According to r2SCAN+rVV10, the etch step HBr(g) → Br (on 3 Pd) + H (on 3 Pd) (HBr breaking its H-Br bond) on clean Pd(111) (surface unit cell of 1.05 nm²) (remark: not checked against measurements; no saddle was found; r2SCAN+rVV10's magnetism here may be an artefact) has an activation barrier (from the start of the path) of 0.00 eV.

According to r2SCAN+rVV10//rev-vdW-DF2, CHNH* dissociation to CH* and NH* on the Si termination of ZrSi2(021) (c < a < b setting) (remark: the same calculation in rev-vdW-DF2 missed its lab check) has an activation barrier from the adsorbed reactant of 0.86 eV.

At the PBEsol level, AlN in the flat-layer P6_3/mmc-type hexagonal structure (planarity imposed), 16.7% of cation sites occupied by Sc (fully relaxed Al40Sc8N48 supercell, one special quasi-random structure) (remark: not checked against measurements) shows an energy relative to the wurtzite phase of 105.3 meV per formula unit.

According to PBE0-D3(BJ)//ωB97X-D3(BJ), the gas-phase dissociation IrCp(PF3) → Ir(PF3) + Cp (remark: not checked against measurements; a ground state's spin is unsure) has a bond dissociation energy at 0 K of 3.29 eV.

According to r2SCAN+rVV10 with spin–orbit coupling, Ta_Mo + H adatom pair in a suspended 2H-MoSe2 monolayer (remark: the same atoms are lower as another defect; such values missed their lab check) has a transition level above valence band (0/-1) of 1.57 eV, a transition level below conduction band (0/-1) of -0.11 eV and a transition level relative to the vacuum level (0/-1) of -3.91 eV.

At the PW6B95-D3(BJ)//ωB97X-D3(BJ) level, the gas-phase InF3 + Si2H6 ligand-exchange product complex before dissociation into InHF2 and SiH3SiH2F (multiplicity: singlet) (remark: not checked against measurements) shows an enthalpy at 298 K relative to the separated reactants of -159.6 kJ/mol.

According to r2SCAN+rVV10, RuO4 adsorbate on Si(111) with a complete Si–H termination layer (coverage 0.87 per nm², reacted: split into Ru (on Si), 2 × OH (with H from the surface, on Si) and 2 × O (on Si), 4 Ru-O bonds opened) (remark: not checked against measurements; other products may be lower) has a reactive adsorption energy from the gas (negative if exothermic) of -5.27 eV.

At the ωB97M-V/SMD//B3LYP-D4 with no outer waters level, the reaction of the [Ag(H2O)5]⁺ cation with the SO4²⁻ dianion in water to produce [Ag(SO4)(H2O)3]⁻ plus 2 H2O (ligand, in any protonation state: sulfate) (remark: this method missed its lab check; the method's mean absolute error on like measurements is 8.1 log units; a structure keeps a stray imaginary mode) shows a log10 of the binding constant at 25 °C of 6.2 and a standard Gibbs energy of reaction at 25 °C of -35.6 kJ/mol.

At the rev-vdW-DF2 level, Ru(CH3C(CH)C(CH2)CH3)(CO)3 adsorbed on Ru/Si-terminated CsCl-type RuSi(110) shows a net Bader charge on the adsorbate of -0.52 e, a work function change on adsorption (one adsorbate per 1.7 nm²) of -0.21 eV and a highest harmonic wavenumber of the adsorbate of 3143 cm-1.

At the a mean-field microkinetic model on rev-vdW-DF2 (worse than guessing on published processes) level, TaF5/Si2H6 thermal ALD of TaSi2 (TaF5 dosed first) on Si-terminated TaSi2(10-12) (doses: 10 Pa for 2 s then 100 Pa for 10 s, with 5 s purges) (remark: this model missed its lab check; some by-products' volatility is assumed; saturation is unsure, as dense layers rebuild the surface; self-limited growth) shows a net Si growth per cycle (200 °C) of 9.8 atoms/nm² and a net Ta growth per cycle (200 °C) of 4.9 atoms/nm².

At the ωB97M-V//ωB97X-D3(BJ) level, the gas-phase ion-pair formation e⁻ + MoCp(CO)3 → Mo(CO)3⁺ + Cp⁻ + e⁻ (remark: not checked against measurements) shows a thermochemical threshold energy at 0 K of 9.98 eV.

According to HSE06 on r2SCAN geometries (VASP), In on Ge's site at the coherent twin boundary on (111) in Ge (Fd-3m) (charge -1) (remark: not checked against measurements) has a segregation energy (on the site nearest the fault plane, negative if bound) of -0.024 eV.

According to r2SCAN + T-matrix and Boltzmann transport, W on Al's site in zinc-blende AlP (F-43m) (charge +1, 2 unpaired electrons, no free-carrier scattering, 1e20 defects/cm³, 300 K, relaxation-time approximation) (remark: this method missed its lab check on dopants that give free carriers; the defect's scattering is probably a little low; leaves out scattering by the defect's spin or reorientation) has a phonon frequency (below which 50% of the heat is carried) of 4.1 THz and a phonon mean free path (below which 50% of the heat is carried) of 55 nm.

At the r2SCAN+rVV10 level, the reaction BuNH2* → BuNH2 at a full inhibitor layer of butylamine (bound by BuNH2 + OH* → C4H10N* + H2O; 3.6 per nm²) on amorphous Al2O3 with 7.2 OH per nm² (1.11 nm² cell) (remark: this method missed its lab check on layers' densities and losses; one patch of a glass that a learned potential made; other bonds change too; the slab has a lower form) shows a reaction energy (to the separated products) of 1.09 eV.

According to r2SCAN+rVV10, an m-HfO2 (011) slab in vacuum (P21/c, 8 cation layers) (pristine surface, (2×1) cell) (remark: the same calculation in HSE06 missed its lab check; the k-mesh can miss a band edge) has an ionisation energy (from the bulk band edge, mean of both faces) of 6.37 eV.

At the LAK level, one La atom replacing Zr in the TiN(111)/o-Hf0.5Zr0.5O2/TiN(111) structure with 5.6 added O per nm² (2.9 Å from the outermost electrode plane at interface 2, site bonded to 6 O, 6.3×10¹³ cm⁻²) (remark: one site in one model; not checked against measurements) shows a formation energy at the electrode's Fermi level (against double hcp La and hcp Zr) of -0.20 eV.

At the r2SCAN+rVV10 level, Ca-substituted polar orthorhombic Hf0.5Zr0.5O2 with Ca on 3.12% of cation sites and 1.56% of the O sites vacant to compensate it ((111)-oriented film at +3% biaxial strain, single Zr16Hf15CaO63 special quasirandom structure) shows a volume per cation site of 34.75 Å³, a mean polar displacement of the anions from their fluorite sites of 0.233 Å and a mean in-plane stress (positive if tensile) of 8.5 GPa.

At the DD-PBE0 on HSE06 geometries level, a H interstitial defect (H(i)) in beta-silicon nitride (charge 0, spin 1/2, about C3h symmetry, nucleus: N with 3 Si at 1.74 Å, 2.44 Å from the atom with the most spin, mean of 3 alike) (remark: this charge is never the stable one) shows an isotropic ¹⁴N hyperfine coupling a of 4.97 MHz, an axial ¹⁴N hyperfine coupling b (A∥ = a + 2b) of 2.67 MHz, a quadrupole coupling eQVzz/h of ¹⁴N of -2.32 MHz and a net spin on the atom (in its Voronoi cell) of 0.043 electrons.

At the transition-state theory with Eckart tunneling on CCSD(T)//ωB97X-D3(BJ) level, the MoF4 + CH3F abstraction channel of the gas-phase MoF5 + CH3 reaction (remark: not checked against measurements; a large T1 diagnostic; its basis overbinds saddles with such heavy atoms, so the barrier is probably too low) shows a log10 of the rate constant in cm³ molecule⁻¹ s⁻¹ (100 °C, high-pressure limit) of -21.3, a log10 of the rate constant in cm³ molecule⁻¹ s⁻¹ (200 °C, high-pressure limit) of -19.4, a log10 of the rate constant in cm³ molecule⁻¹ s⁻¹ (300 °C, high-pressure limit) of -18.2 and a log10 of the rate constant in cm³ molecule⁻¹ s⁻¹ (400 °C, high-pressure limit) of -17.3.

According to r2SCAN+rVV10, a double Se vacancy on adjacent sites of one atomic plane in an isolated puckered SnSe monolayer has a most stable charge with Fermi level in mid gap of 0.00 e.

According to CCSD(T)//ωB97X-D3(BJ), the gas-phase dissociative ionization e⁻ + TeHMe → TeMe⁺ + H + 2 e⁻ (remark: not checked against measurements) has a thermochemical threshold energy at 0 K of 11.02 eV.

At the r2SCAN level, an O atom (bonded to 2 Ga and 1 Zn; 2.42 Å from the defect) at an O vacancy holding one H (charge -1; as H on metal; the missing O was bonded to 2 Ga and 1 Zn; nearest metals Ga at 1.3 Å, Ga at 2.0 Å, Zn at 2.1 Å, Ga at 3.1 Å and Ga at 3.3 Å) in a-Ga-Zn-O (cation ratio Ga:Zn = 2:1) (remark: such values missed their lab check; a learned potential made the glass; metals trap two of the electrons, and in HSE06 such forms are almost never as stable as charge +1) shows a quadrupole coupling C_Q of ¹⁷O of 4.31 MHz and a field-gradient asymmetry η of 0.06.

At the LAK on r2SCAN geometries level, an In atom (bonded to 6 O; 2.52 Å from the defect) at interstitial H (charge -1; as a hydroxyl; nearest metals Zn at 2.4 Å, In at 2.5 Å, In at 2.6 Å, In at 2.9 Å and In at 3.1 Å) in amorphous In-Ga-Zn-O (In:Ga:Zn = 5:1:3) (remark: such values missed their lab check, which had only other elements; a learned potential made the glass; it may ionize in a larger cell; metals trap two of the electrons, and in HSE06 such forms are almost never as stable as charge +1; includes a lasting rearrangement of the glass; the sign means little, as η is near 1) shows a quadrupole coupling C_Q of ¹¹⁵In of -93 MHz.

At the ωB97M-V//ωB97X-D3(BJ) level, the gas-phase dissociative electron attachment e⁻ + GeMeF → GeF⁻ + CH3 (remark: not checked against measurements) shows a thermochemical threshold energy at 0 K of 1.88 eV.